Computed values

We ran AFQMC on cohesion (with the RPA's size correction) on rocksalt SrO in Fm-3m and found that its cohesive energy by AFQMC is 5.21 eV per atom and its share of the cohesive energy that comes from correlation is 36 %. When it is measured, the cohesive energy is 240 kcal/mol, or 5.2 eV per atom. When KLiS in P4/nmm is calculated with AFQMC on cohesion (with the RPA's size correction), the cohesive energy by AFQMC is 3.28 eV per atom and the share of the cohesive energy that comes from correlation is 32 %. When cubic perovskite PbTiO3 is calculated with AFQMC on cohesion (with the RPA's size correction), the cohesive energy by AFQMC is 5.64 eV per atom and the share of the cohesive energy that comes from correlation is 47 %. When RbSbS3 in P21 is calculated with AFQMC on cohesion (with the RPA's size correction), the cohesive energy by AFQMC is 3.161 eV per atom and the share of the cohesive energy that comes from correlation is 53 %. When LiCaP in Pnma is calculated with AFQMC on cohesion (with the RPA's size correction), the cohesive energy by AFQMC is 3.48 eV per atom and the share of the cohesive energy that comes from correlation is 38 %. We ran AFQMC on cohesion (with the RPA's size correction) on Ca2(O2)F2 in P-3m1 and found that its cohesive energy by AFQMC is 4.89 eV per atom and its share of the cohesive energy that comes from correlation is 32 %. When α-Al2O3 is calculated with AFQMC on cohesion (with the RPA's size correction), the cohesive energy by AFQMC is 6.47 eV per atom and the share of the cohesive energy that comes from correlation is 30 %. In the lab, Al2O3 (R-3c) shows a cohesive energy of 6.342 eV per atom (hexagonal, 0 K). We ran AFQMC on cohesion (with the RPA's size correction) on zinc-blende BeSe in F-43m and found that its cohesive energy by AFQMC is 4.09 eV per atom and its share of the cohesive energy that comes from correlation is 29.6 %. In experiments on BeSe (F-43m), the cohesive energy is 725 kJ/mol (heats of formation). When Be2Si2As3P in C2 is calculated with AFQMC on cohesion (with the RPA's size correction), the cohesive energy by AFQMC is 3.96 eV per atom and the share of the cohesive energy that comes from correlation is 42 %. When SrB2C2 in I4/mcm is calculated with AFQMC on cohesion (with the RPA's size correction), the cohesive energy by AFQMC is 6.09 eV per atom and the share of the cohesive energy that comes from correlation is 28 %. When Sc4C3 in I-43d is calculated with AFQMC on cohesion (with the RPA's size correction), the cohesive energy by AFQMC is 6.056 eV per atom and the share of the cohesive energy that comes from correlation is 40 %. We ran AFQMC on cohesion (with the RPA's size correction) on Na2PtH6 in Fm-3m and found that its cohesive energy by AFQMC is 2.89 eV per atom and its share of the cohesive energy that comes from correlation is 34 %. We ran AFQMC on cohesion (with the RPA's size correction) on BaAuO2 in C2/m and found that its cohesive energy by AFQMC is 4.326 eV per atom and its share of the cohesive energy that comes from correlation is 53 %. We ran AFQMC on cohesion (with the RPA's size correction) on double perovskite Ba2ZnMoO6 and found that its cohesive energy by AFQMC is 5.39 eV per atom and its share of the cohesive energy that comes from correlation is 47.8 %. We ran AFQMC on cohesion (with the RPA's size correction) on HgNb2O6 in C2/m and found that its cohesive energy by AFQMC is 5.769 eV per atom and its share of the cohesive energy that comes from correlation is 45 %. We ran AFQMC on cohesion (with the RPA's size correction) on zincblende CdSe in F-43m and found that its cohesive energy by AFQMC is 2.60 eV per atom and its share of the cohesive energy that comes from correlation is 40 %. Experiment gives CdSe (P63mc) a cohesive energy of 484 kJ/mol (heats of formation). When Te2O5 in P21 is calculated with AFQMC on cohesion (with the RPA's size correction), the cohesive energy by AFQMC is 3.60 eV per atom and the share of the cohesive energy that comes from correlation is 69 %. We ran AFQMC on cohesion (with the RPA's size correction) on BaMg2O3 in Cmc21 and found that its cohesive energy by AFQMC is 5.07 eV per atom and its share of the cohesive energy that comes from correlation is 33 %. When CaB2C6 in Fmm2 is calculated with AFQMC on cohesion (with the RPA's size correction), the cohesive energy by AFQMC is 6.73 eV per atom and the share of the cohesive energy that comes from correlation is 27 %. We ran AFQMC on cohesion (with the RPA's size correction) on BiMgO3 in R3 and found that its cohesive energy by AFQMC is 4.26 eV per atom and its share of the cohesive energy that comes from correlation is 54.3 %. When Ag2MgSiTe4 in I-42m is calculated with AFQMC on cohesion (with the RPA's size correction), the cohesive energy by AFQMC is 3.038 eV per atom and the share of the cohesive energy that comes from correlation is 49 %. When CaZn2P2 in P-3m1 is calculated with AFQMC on cohesion (with the RPA's size correction), the cohesive energy by AFQMC is 3.05 eV per atom and the share of the cohesive energy that comes from correlation is 45 %. When NaBeAsO4 in I-4 is calculated with AFQMC on cohesion (with the RPA's size correction), the cohesive energy by AFQMC is 4.82 eV per atom and the share of the cohesive energy that comes from correlation is 38 %. When CdZnTeS in R3m is calculated with AFQMC on cohesion (with the RPA's size correction), the cohesive energy by AFQMC is 2.68 eV per atom and the share of the cohesive energy that comes from correlation is 42 %.